[DFT-PBE] VIr3 (Pm-3m): total magnetic moment per atom = 0.00 Bohr magnetons per atom
[DFT-r2SCAN] (110)-oriented LaPtGe surface (I4₁md): surface energy = 1.09 J/m^2
[DFT-PBEsol] Pt3P2 (Ibam), compare: mixture: volume calculated with the PBEsol functional = 15.21 Å³ per atom, energy of formation ΔEf (GGA-PBEsol) = -0.444 eV/atom
[VASP (PBEsol, Makov-Payne)] fourfold vacancy beside Hf and Al in Y2O3 at Δμ(O) = −2 eV: trap depth Et for the first electron = 1.82 eV, defect relaxation energy for the first captured electron = 0.893 eV, U (correlation energy) = 0.625 eV
[DFT-r2SCAN] (0001)-oriented LaCuZnAs₂ surface (P3m1) (remark: may be polar): surface energy = 0.64 J/m^2
[VASP (PBEsol)] AlSb:Ge ([Ge] = 10^18.5 cm⁻³, growth temperature 800 °C, anion share 0) (remark: in holes, at the solubility limit): log10 of the maximum achievable doping in cm⁻³ = 20.23
[DFT-r2SCAN] TlAlMo₂O₈ (P3̄m1): volume = 16.5 Å³ per atom
[DFT-r2SCAN] BeWN₂ (P6₃/mmc): total magnetic moment per atom = 0.00 Bohr magnetons per atom
[DFT-HSE06] Li₄TiS₄ (I4̄): theoretical lowest direct bandgap = 2.77 eV
[VASP (PBE)] NV⁻ in 3C-SiC with cap Ge and back C at (−2, 0, 0)% strain: ZFS parameter D = 2203 MHz, transverse anisotropy parameter E = 445 MHz, C-13 Fermi contact constant AFC at C1 = 47.8 MHz, dipolar part b of the ¹³C hyperfine tensor at C1 = 28.6 MHz
[r²SCAN+rVV10] Th₂H(NH₂)N₂ (Cm): formation energy from the elements = -1.21 eV/atom
[r²SCAN+rVV10] YBiO4 (I41/amd): total magnetic moment per atom = 0.00 Bohr magnetons per atom
[DFT-r2SCAN] GeSi₄O(AsO₄)₆ (R3̄): total magnetic moment per atom = 0.00 Bohr magnetons per atom
[VASP (PBEsol)] 450 °C-grown Si with 10^18.7/cm³ Ga doping: log₁₀ of the hole density in cm⁻³ = 18.70, log10 of the solid solubility limit in atoms/cm³ = 18.44, thermodynamic supersaturation = 0.0588 eV
[r²SCAN+rVV10] GdSeCl (Pmmn): density = 5.15 g/cm³, energy relative to competing phases = 40 meV per atom, atomisation energy per atom = 5.13 eV/atom
[r²SCAN+rVV10] BaAg₄S₃ (P1̄): formation energy from the elements = -0.68 eV/atom
[our DFT code (PBEsol)] MoS2: monolayer MoS2 with 4 O added, structure 4bdffb: energy relative to the starting structure = -0.64 eV
[GW (G₀W₀@r²SCAN)] ScOF (Fdd2): theoretical band gap = 7.62 eV
[DFT-PBE] (101̄2)-oriented ScNbN₂ surface (P6₃/mmc): surface energy = 2.29 J/m^2
[DFT-r2SCAN] ordered K₀.₄Na₁.₆O (I4/m): theoretical band gap = 2.47 eV
[DFT-r2SCAN] half-Heusler ZrIrSb, no spin: formation energy from the elements = -1.11 eV/atom
[r²SCAN, under hydrostatic pressure] CoAl₃O₆ (P2): bulk modulus under hydrostatic pressure = 260 GPa
[r²SCAN+rVV10] (011̄5)-oriented Au₂InGa₂Pb surface (R3m): surface energy = 0.68 J/m^2
[G₀W₀@r²SCAN] TlYO2Br2 (P21/m): one-shot GW band gap = 3.18 eV